Crystal & Space group & Case & Theory & Result & lab value \\
\hline
Zr5Sb3Se(10-12) surface & P63/mcm, #193 & - & r2SCAN & work function 3.57 eV & - \\
villiaumite (NaF) & - & - & r2SCAN+rVV10 & density 2.92 g/cm³; energy above competing phases -625 meV/atom; cohesive energy 3.99 eV/atom & density = 2.79 g/cm³ (293 K), cohesive energy = 760 kJ/mol (atomization energy of the solid, per formula unit) \\
In3GaSb4 & I-42m & (102) surface & r2SCAN+rVV10 & ionization potential 4.73 eV & - \\
Zr2CoNi(111) surface & Fm-3m, #225 & - & r2SCAN & surface energy 1.92 J/m² & - \\
Ti2SiC & P63/mmc & interstitial Al & r2SCAN & volume that one added Al atom takes up 13.3 Å³; change of the cell's net moment with one Al atom added 0.00 μB & - \\
LaAuSb2 & P4/nmm, #129 & - & PBEsol & mean energy of a set of vacancies 1.16 eV & - \\
InSeS & P21/c & - & r2SCAN & electronic permittivity by r2SCAN 8.42 & - \\
orthorhombic LaScO3 & Pnma, #62 & - & an estimate of Ce³⁺'s light (r2SCAN+U ΔSCF and a learned potential's force constants, scaled to measurement) & estimated energy of Ce³⁺'s 5d-4f emission 3.37 eV & - \\